Calculations on Ag3InS6Sb2 (space group R3) with r2SCAN+rVV10 yield a theoretical band gap of 1.56 eV.
Calculations on the copper oxide Cu11O3 (space group I-4m2) with DFT-r2SCAN yield a density of 7.38 g/cm³, an energy above competing phases of 115 meV/atom, a cohesive energy of 3.88 eV/atom and a states at Fermi level of 0.24 per eV per atom.
Calculations on MgNb7V7AsO32 (space group P1) with r2SCAN+U yield an energy above competing phases of 54 meV/atom.
With the study of a defect (r2SCAN+rVV10, against HSE06's band edges), we obtain for the O vacancy in ordered Ba2PtHf0.5Ti0.5O6 (space group R-3m) a defect's formation energy in mid-gap, under the growth that favours it of 2.00 eV.
Calculations on Ag14Ba14PSb13 (space group P-6) with HSEsol yield a density of 6.59 g/cm³ and an energy above competing phases of 5 meV/atom.
Calculations on AsGaMgS (space group R3m) with r2SCAN+rVV10 yield a magnetic moment of 0.00 μB per atom.
With DFT-r2SCAN, we obtain for SrDy3Si4 (space group P21/m) a bulk modulus of 80 GPa.
With r2SCAN+rVV10, we obtain for a (201) slab of nickel telluride NiTe3 (space group C2/m) (spin-paired calculation) a surface energy of 0.27 J/m².
Calculations on normal spinel magnesium orthotitanate with DFT-r2SCAN yield a shear modulus of 89 GPa and a Young's modulus of 226 GPa.
Calculations on a (101) slab of cadmium beryllium selenide CdBe3Se4 (space group P2_1) with r2SCAN+rVV10 yield a surface energy of 0.57 J/m².
With DFT-r2SCAN, we obtain for AlHf3NiPt2SbSn (space group Imm2) a formation energy of -0.91 eV per atom.
With DFT-r2SCAN, we obtain for the (10-1) hafnium carbodiimide surface (space group C2/c) a surface energy of 0.43 J/m².
With DFT-r2SCAN, we obtain for the (11-20) O17Si9 surface (space group P3_1) a surface energy of 1.70 J/m².
With RPBE, we obtain for a (110) slab of iron silicide Fe13Si3 (space group Pm-3m) an adsorption energy of O by RPBE of -0.70 eV, an adsorption energy of C by RPBE of 1.31 eV and an adsorption energy of C less that of O by RPBE of 2.01 eV.
Calculations on NdTe3 (space group P21/m) with r2SCAN+D4 yield a formation energy of -0.98 eV per atom.
Calculations on Sc2Sn3Br12 (space group Ia-3d) with DFT-HSE06 yield a theoretical least direct gap of 3.51 eV and a theoretical band gap with spin-orbit coupling of 3.28 eV.